Simulation summary

Co-Ni compound CoNi2 (I4/mmm)
functional: r²SCAN
mean Bader charge (Co): 0.16 e
mean Bader charge (Ni): -0.08 e

Ga2CrVO6 (gallium chromium vanadium oxide) (R3)
functional: r2SCAN+U
mean Bader charge (Ga): 1.99 e
mean Bader charge (Cr): 1.88 e
mean Bader charge (V): 1.97 e
mean Bader charge (O): -1.30 e

NbCrSi (niobium chromium silicide) (P-62m)
functional: r²SCAN
mean Bader charge (Nb): 0.94 e
mean Bader charge (Cr): 0.40 e
mean Bader charge (Si): -1.34 e

Ca2CuAu4Si3 (calcium copper gold silicide) (P-4m2)
functional: r²SCAN
mean Bader charge (Ca): 1.46 e
mean Bader charge (Cu): 0.14 e
mean Bader charge (Au): -1.13 e
mean Bader charge (Si): 0.48 e

C11H14N2O4 (P2_1)
functional: r2SCAN+rVV10
mean Bader charge (C): 0.33 e
mean Bader charge (H): 0.21 e
mean Bader charge (O): -1.24 e
mean Bader charge (N): -0.81 e

Ni3Pd4Cu2 (C2/m)
functional: r²SCAN
mean Bader charge (Ni): 0.25 e
mean Bader charge (Pd): -0.26 e
mean Bader charge (Cu): 0.13 e

C9H11N3O3S2 (P-1)
functional: r2SCAN+rVV10
mean Bader charge (C): 0.20 e
mean Bader charge (H): 0.16 e
mean Bader charge (O): -1.37 e
mean Bader charge (N): -1.36 e
mean Bader charge (S): 2.34 e

YCuSnSe2S (Cmcm)
functional: r²SCAN
mean Bader charge (Y): 1.94 e
mean Bader charge (Cu): 0.34 e
mean Bader charge (Sn): 1.09 e
mean Bader charge (Se): -1.08 e
mean Bader charge (S): -1.19 e

In(NO3)3·5H2O (C2/c)
functional: r2SCAN+rVV10
mean Bader charge (In): 2.12 e
mean Bader charge (N): 0.91 e
mean Bader charge (H): 0.66 e
mean Bader charge (O): -0.82 e

FrP15 (francium phosphide) (P-1)
functional: r2SCAN+rVV10
mean Bader charge (Fr): 0.81 e
mean Bader charge (P): -0.05 e

Fe-Ir-Ga compound Fe2IrGa (F-43m)
functional: r²SCAN
mean Bader charge (Fe): 0.41 e
mean Bader charge (Ir): -1.28 e
mean Bader charge (Ga): 0.47 e

Sr-Cu-Sn compound Sr3Cu2Sn7 (Cmmm)
functional: r²SCAN
mean Bader charge (Sr): 1.35 e
mean Bader charge (Cu): -0.40 e
mean Bader charge (Sn): -0.47 e

Hf-Mo-Ir compound Hf2MoIr (P4/mmm)
functional: r²SCAN
mean Bader charge (Hf): 1.43 e
mean Bader charge (Mo): -0.79 e
mean Bader charge (Ir): -2.07 e

Cu2InF8 (I422)
functional: r²SCAN
mean Bader charge (Cu): 1.51 e
mean Bader charge (In): 2.25 e
mean Bader charge (F): -0.66 e

SrMg2Ge (strontium magnesium germanide) (P4/nmm)
functional: r²SCAN
mean Bader charge (Sr): 1.29 e
mean Bader charge (Mg): 0.79 e
mean Bader charge (Ge): -2.86 e

KCdCrF6 (P-31c)
functional: r2SCAN+U
mean Bader charge (K): 0.92 e
mean Bader charge (Cd): 1.51 e
mean Bader charge (Cr): 2.05 e
mean Bader charge (F): -0.75 e

Cs2BeTe2 (cesium beryllium telluride) (Ibam)
functional: r2SCAN+rVV10
mean Bader charge (Cs): 0.75 e
mean Bader charge (Be): 1.52 e
mean Bader charge (Te): -1.51 e

ordered Zr2In0.5Ga0.5 (P4/mcc)
functional: r²SCAN
mean Bader charge (Zr): 0.76 e
mean Bader charge (In): -1.39 e
mean Bader charge (Ga): -1.64 e

Sr2PdCu4Ge3 (strontium palladium copper germanide) (P-4m2)
functional: r²SCAN
mean Bader charge (Sr): 1.38 e
mean Bader charge (Pd): -0.56 e
mean Bader charge (Cu): -0.19 e
mean Bader charge (Ge): -0.48 e

La3Rh4Si4 (lanthanum rhodium silicide) (Immm)
functional: r²SCAN
mean Bader charge (La): 1.56 e
mean Bader charge (Rh): -1.09 e
mean Bader charge (Si): -0.08 e

TlBiSe2 (R-3m)
functional: r2SCAN+rVV10
mean Bader charge (Tl): 0.55 e
mean Bader charge (Bi): 1.14 e
mean Bader charge (Se): -0.85 e

Rh-Zn compound Rh2Zn (Cm)
functional: r²SCAN
mean Bader charge (Rh): -0.23 e
mean Bader charge (Zn): 0.46 e

YBi3V4O16 (C222)
functional: r²SCAN
mean Bader charge (Y): 2.33 e
mean Bader charge (Bi): 2.16 e
mean Bader charge (V): 2.26 e
mean Bader charge (O): -1.11 e

HfRh7As2 (hafnium rhodium arsenide) (I4/mmm)
functional: r²SCAN
mean Bader charge (Hf): 1.83 e
mean Bader charge (Rh): -0.31 e
mean Bader charge (As): 0.17 e